DFT results

* sphalerite-structure GaN:(Be,Sn) with 8.33 at.% Be and 8.33 at.% Sn relative to all cations, stress-free, one quasi-random Ga40Be4Sn4N48 cell: r2SCAN meta-GGA (remark: not checked against measurements) energy relative to the wurtzite phase -3.8 meV per formula unit
* layered hexagonal Al0.75Sc0.25N co-doped with 4.17 cat% Ca and 4.17 cat% Hf, held flat, stress-free, one quasi-random Al32Sc12Hf2Ca2N48 cell: DFT (PBEsol) (remark: not checked against measurements) energy relative to the wurtzite phase 60.7 meV per formula unit
* layered hexagonal (held flat) AlN with Li on 16.7% of the cation sites and Ta on 16.7% of the cation sites, stress-free, one quasi-random Al32Li8Ta8N48 cell: r2SCAN meta-GGA (remark: not checked against measurements) energy relative to the wurtzite phase 45.0 meV per formula unit
* cubic (zinc blende) Al0.75Sc0.25N with 8.33% cation substitution by Ti and 8.33% anion substitution by C, stress-free, one quasi-random Al32Sc12Ti4C4N44 cell: DFT (PBEsol) (remark: not checked against measurements) energy relative to the wurtzite phase 113.6 meV per formula unit
* In/La co-doped rocksalt AlN with 4.17% In and 4.17% La on the cation sites, stress-free, one quasi-random Al44In2La2N48 cell: HSE06 on r²SCAN+rVV10 geometries (remark: the same calculation in r2SCAN+rVV10 missed its lab check) energy relative to the wurtzite phase 435.7 meV per formula unit
* layered hexagonal Al0.75Sc0.25N co-doped with 4.17 cat% Mg and 4.17 cat% Hf, held flat, stress-free, one quasi-random Al32Sc12Hf2Mg2N48 cell: DFT-LDA (remark: not checked against measurements) energy relative to the wurtzite phase 38.2 meV per formula unit
* zinc blende ZnO with Ge on 2.08% of the cation sites and compensating vacancies on 2.08% of the cation sites, stress-free, one quasi-random Zn46GeO48 cell: DFT-LDA (remark: not checked against measurements) energy relative to the wurtzite phase 15.4 meV per formula unit
* Zn/Ge co-doped rocksalt GaN with 25% Zn and 25% Ge on the cation sites, stress-free, one quasi-random Ga24Zn12Ge12N48 cell: DFT (PBEsol) (remark: the same calculation in r2SCAN+rVV10 missed its lab check) energy relative to the wurtzite phase 728.0 meV per formula unit
* Sr/Ti co-doped rocksalt AlN with 8.33% Sr and 8.33% Ti on the cation sites, stress-free, one quasi-random Al40Sr4Ti4N48 cell: DFT (PBEsol) (remark: the same calculation in r2SCAN+rVV10 missed its lab check) energy relative to the wurtzite phase 279.4 meV per formula unit
* rock salt GaN with Mg on 25% of the cation sites and Sn on 25% of the cation sites, stress-free, one quasi-random Ga24Mg12Sn12N48 cell: HSE06 on r²SCAN+rVV10 geometries (remark: the same calculation in r2SCAN+rVV10 missed its lab check) energy relative to the wurtzite phase 461.4 meV per formula unit
* S-substituted zinc blende ZnO (4.17% of anion sites), stress-free, Zn48O46S2 cell: DFT (PBEsol) (remark: not checked against measurements) energy relative to the wurtzite phase 13.5 meV per formula unit
* antimony-doped zinc blende AlN, 4.17 at.% on the cation sublattice, stress-free, one quasi-random Al46Sb2N48 cell: HSE06 on r²SCAN+rVV10 geometries (remark: not checked against measurements) energy relative to the wurtzite phase 56.5 meV per formula unit